DFT results

Q: What does r2SCAN+SOC give for Tl substituting for Al in Pt4Pd3Al (C2/m) (1 in 4) (remark: doubtful: it includes the strain energy of another functional's geometry)?
A: The substitution energy is 2.75 eV.

Q: What does PBEsol give for an aluminum substitutional on tin in SnGa2La2 (P4/mbm) (1 in every 6 substituted)?
A: The substitution energy is 0.71 eV.

Task: estimate the r²SCAN result for Ga substituting for Sn (site 4 of 5) in Sn7Ge2Si7 (P2) (1 in 14).
Answer: substitution energy 0.00 eV

Q: What does PBEsol give for a nickel substitutional on silver in ZnAgRbSe2 (C2/m) (1 in every 6 substituted)?
A: The substitution energy is 1.06 eV.

Q: What does PBEsol give for a gallium substitutional on silicon in Heusler Co2MnSi (1 in every 8 substituted)?
A: The substitution energy is 0.76 eV.

Task: estimate the PBEsol result for a phosphorus substitutional on nitrogen (site 4 of 5) in Cr2Ti6C3N5 (P1) (1 in every 10 substituted).
Answer: substitution energy 3.65 eV

Task: estimate the PET-OMat-S (machine-learned potential) result for Ag substituting for Cu in Mg4AuCu (I422) (1 in 4).
Answer: substitution energy -0.11 eV

Task: estimate the r2SCAN+SOC result for a tin substitutional on antimony in Ti6CSb (R-3) (1 in every 4 substituted).
Answer: substitution energy 0.43 eV

Task: estimate the PBEsol result for a niobium substitutional on titanium (site 2 of 2) in GaTi4C2As (P-6m2) (1 in every 16 substituted).
Answer: substitution energy 0.26 eV

Q: What does AM05 give for a selenium substitutional on tellurium in ordered Hg0.5Zn0.5S0.5Te0.5 (P63mc) (1 in every 8 substituted) (remark: doubtful: it includes the strain energy of another functional's geometry)?
A: The substitution energy is -0.35 eV.

Q: What does OFR2 give for a lead substitutional on aluminum in Al4Zn3Ba (P4/mmm) (1 in every 16 substituted) (remark: doubtful: it includes the strain energy of another functional's geometry)?
A: The substitution energy is 0.41 eV.

Q: What does PET-OMat-S (machine-learned potential) give for Ir substituting for Co (8-fold site) in Co3Cu2Al8 (Cmmm) (1 in 6)?
A: The substitution energy is -0.97 eV.

Q: What does HSE06 give for a hafnium substitutional on copper in Cu2La2O5 (Pbam) (1 in every 8 substituted) (remark: doubtful: it includes the strain energy of another functional's geometry)?
A: The substitution energy is -7.52 eV.

Q: What does LDA give for an arsenic substitutional on sulfur (site 4 of 6) in Sn3ZrS6Se2 (P3m1) (1 in every 18 substituted) (remark: doubtful: it includes the strain energy of another functional's geometry)?
A: The substitution energy is 2.13 eV.

Q: What does PBEsol+D3(BJ) give for an aluminum substitutional on gallium (site 2 of 7) in ordered In0.125Ga0.875N (Pm) (1 in every 14 substituted) (remark: doubtful: it includes the strain energy of another functional's geometry)?
A: The substitution energy is -1.75 eV.

Q: What does rev-vdW-DF2 give for a tantalum substitutional on platinum (site 1 of 2) in D0c AlPt3 (1 in every 24 substituted) (remark: doubtful: it includes the strain energy of another functional's geometry)?
A: The substitution energy is -0.44 eV.

Task: estimate the PET-OMat-S (machine-learned potential) result for a tin substitutional on arsenic in AlAs (aluminum arsenide) (P42/mnm) (1 in every 16 substituted).
Answer: substitution energy 2.01 eV

Q: What does PET-OMAD-S (machine-learned potential) give for a mercury substitutional on copper (next to 4 As and 6 Cu) in Cu4CaAs2 (R-3m) (1 in every 16 substituted)?
A: The substitution energy is 1.05 eV.

Q: What does rVV10 give for an iodine substitutional on tellurium (site 2 of 3) in ordered TiPtSe2.5Te1.5 (P3m1) (1 in every 9 substituted)?
A: The substitution energy is 0.28 eV.

Q: What does r2SCAN+SOC give for a niobium substitutional on tungsten in ordered ZrW0.5Mo1.5 (R-3m) (1 in every 4 substituted)?
A: The substitution energy is 0.08 eV.

Q: What does OFR2 give for a zirconium substitutional on hafnium in HfAt4 (P-1) (1 in every 6 substituted) (remark: doubtful: it includes the strain energy of another functional's geometry)?
A: The substitution energy is -0.23 eV.

Q: What does r²SCAN give for a phosphorus substitutional on nitrogen (site 1 of 2) in MoNb4HfN6 (R3) (1 in every 24 substituted)?
A: The substitution energy is 3.64 eV.

Task: estimate the PBEsol result for P substituting for Se in TeOSe (P21/m) (1 in 8) (remark: doubtful: it includes the strain energy of another functional's geometry).
Answer: substitution energy 1.60 eV

Task: estimate the HSE06 result for Se substituting for P in PdP3 (Im-3) (1 in 24) (remark: doubtful: it includes the strain energy of another functional's geometry).
Answer: substitution energy 0.84 eV